DFT results

According to r2SCAN, LiMnNbO₄ (Imma) (remark: not the ground state; doubtful: it includes the strain energy of another functional's geometry) has an E_f of -2.35 eV per atom.

At the PBEsol level, Mg₆TeS₂Se₃ (C2) shows an E_f of -1.20 eV per atom.

As measured, NiSi2 (Fm-3m) has a formation enthalpy of -87.7 kJ/mol. According to LDA, NiSi2 (I4/mmm) has an E_f of -0.05 eV per atom.

According to PBEsol, Ta₅Hf₃C₈ (R3̄m) has an E_f of -0.84 eV per atom.

According to LDA, MoSTe (R3m) has an E_f of -0.65 eV per atom.

According to PBEsol, TiMoTe4 (P-6m2) (remark: doubtful: it includes the strain energy of another functional's geometry) has an E_f of -0.41 eV per atom.

In the lab, As4Se4 (monoclinic, P21/c) shows a formation enthalpy of -154 kJ/mol, or -0.2 eV/atom (298.15 K). According to PBE, AsSe (Fm3̄m) has an E_f of 0.12 eV per atom.

According to PBE, Sr₂Ni₂Si₃ (Cmcm) has an E_f of -0.33 eV per atom.

At the PBEsol level, PbTiO₂S (P4/mmm) shows an E_f of -1.78 eV per atom.

According to r2SCAN, ordered Hf₀.₅Zr₀.₅ (P3̄m1) (remark: doubtful: it includes the strain energy of another functional's geometry) has an E_f of 0.01 eV per atom.

At the rev-vdW-DF2 level, Ge2BiGaS5 (P3m1) shows an E_f of -0.44 eV per atom.

At the MACE-MPA-0 (machine-learned potential) level, Pb₂ZrGeN₄ (Cm) shows an E_f of -0.19 eV per atom.

According to PBE, Nb₂B (P3̄m1) (remark: doubtful: it includes the strain energy of another functional's geometry) has an E_f of -0.31 eV per atom.

At the MACE-MPA-0 (machine-learned potential) level, SmLaRh₂Pt₂ (Imm2) shows an E_f of -0.92 eV per atom.

In the lab, GaAs (F-43m) shows a formation enthalpy of -0.368 eV/atom (298 K). According to r2SCAN, B1 GaAs has an E_f of -0.04 eV per atom.

According to PBEsol, CsLiMoO₄ (Cm) has an E_f of -2.10 eV per atom.

According to r2SCAN+rVV10, VSnS₃Se (P3m1) (remark: doubtful: it includes the strain energy of another functional's geometry) has an E_f of -0.70 eV per atom.

Experiment gives LiCl (cubic, Fm-3m) a formation enthalpy of -408.8 kJ/mol, or -2.118 eV/atom (298 K). At the LDA level, LiCl (I4/mmm) shows an E_f of -1.96 eV per atom.

At the PBE level, CaSrTi2O6 (P4/mmm) shows an E_f of -3.13 eV per atom.

Experiment gives YAlO3 (perovskite, Pnma) a formation enthalpy of -1813.4 kJ/mol (298 K). According to RPBE, YAlO₃ (R3̄c) (remark: doubtful: it includes the strain energy of another functional's geometry) has an E_f of -3.07 eV per atom.

According to r2SCAN, SrZn₂As₂ (P3̄m1) has an E_f of -0.82 eV per atom.

According to r2SCAN+rVV10, CuZn₂O₃ (I4̄m2) (remark: doubtful: it includes the strain energy of another functional's geometry) has an E_f of -1.28 eV per atom.

According to LDA, cubic BaSnO₃ (Pm3̄m) (remark: doubtful: it includes the strain energy of another functional's geometry) has an E_f of -2.61 eV per atom.

According to r2SCAN, YScPb (I4/mmm) has an E_f of -0.65 eV per atom.